| Formula | Symmetry | Case | Method | Remark | Result |
|---|---|---|---|---|---|
| cuprite (red copper oxide) | - | under biaxial strain of -1% in the (001) plane | PET-OMAD-S+D3(BJ) (machine-learned potential) | - | energy relative to the unstrained cell -0.121 meV/atom; mean in-plane stress, positive in tension 0.152 GPa |
| KTaO3 | Pm-3m | -3.6% biaxial strain in the (001) plane, other dimensions held | CHGNet 0.3.0 (machine-learned potential) | - | energy relative to the unstrained cell 56.58 meV/atom; mean in-plane stress, positive in tension -21.35 GPa |
| AlB2N2P | P3m1 | -1.5% biaxial strain in the (0001) plane | GGA-PBEsol | - | energy relative to the unstrained cell 6.129 meV/atom; mean in-plane stress, positive in tension -6.712 GPa |
| sodium antimony hexafluoride (NaSbF₆) | Fm3̄m, no. 225 | [111] axis strained uniaxially by +1.5% | PET-OMat-S (machine-learned potential) | - | energy relative to the unstrained cell 0.189 meV/atom; uniaxial stress, positive in tension 0.218 GPa |
| 2H-SiC | P63mc | +0.5% biaxial strain in the (10-10) plane | GGA-PBE | - | energy relative to the unstrained cell 0.598 meV/atom; mean in-plane stress, positive in tension 2.652 GPa |
| rhombohedral germanium(II) telluride | - | under biaxial strain of +2% in the (112̄0) plane | CHGNet 0.3.0 (machine-learned potential) | doubtful | energy relative to the unstrained cell 1.286 meV/atom; mean in-plane stress, positive in tension 0.398 GPa |
| β-brass (CuZn) | Pm-3m | +1% biaxial strain in the (111) plane | MACE-MPA-0 (machine-learned potential) | - | energy relative to the unstrained cell 1.981 meV/atom; mean in-plane stress, positive in tension 2.395 GPa |
| AlB2-type MgB2 | P6/mmm | -0.8% biaxial strain in the (11-20) plane | PET-OMat-S (machine-learned potential) | - | energy relative to the unstrained cell 1.804 meV/atom; mean in-plane stress, positive in tension -3.541 GPa |